Simulation summary

compound, system, functional, remark, "core-level Pt 4f7/2 binding energy (from the Fermi level, calibrated to one measured line) [eV]", core-level Pt 4f7/2 binding-energy shift (relative to the substrate's own line) [eV]
pristine Pt(111), "surface Pt atom (bonded to 9 Pt, and to Zn of the adsorbate; level with the adsorbate-free surface's top heavy atom; one of 3 alike) beside the adsorbed product of the step ZnEt* → Zn* + Et* (earlier: ZnEt2 dissociates at its bond to Et), coverage 0.94 × 10¹⁴ cm⁻²", RPBE ΔSCF on r2SCAN+rVV10 geometries, "its lab check passed, but had no case like this; the program warned about the relaxation's electronic state; the product may have lower forms", 70.91, -0.16